DFT results

Task: estimate the HISS result for interstitial H near the interface of SiO2 on 4H-SiC(11-20) (4.3 Å into the amorphous SiO2 from interface 1, bonded to 1 O at charge +1, bonded to 1 Si at charge -1) (remark: one site in one model; a metastable level in HSE06; its rebonding leaves an atom further out short of a bond; the H stays a proton, with its electrons on the stack's own atoms; not converged with the cell's size; the same calculation in HSE06 missed its lab check).
Answer: transition level above valence band of 4H-SiC (+1/0) 3.04 eV

Q: What does r²SCAN give for one Si atom replacing C in the vicinity of the Al2O3/4H-SiC(0001) interface (interface 2 between Al2O3 and the C face, (000-1), of 4H-SiC, site 0.5 Å into the 4H-SiC, bonded to 1 O and 3 Si) (remark: one site in one model; involves a charge that breaks a bond of the interface's own; the same calculation in HSE06 missed its lab check)?
A: The transition level above valence band of 4H-SiC (0/-2) is 1.08 eV.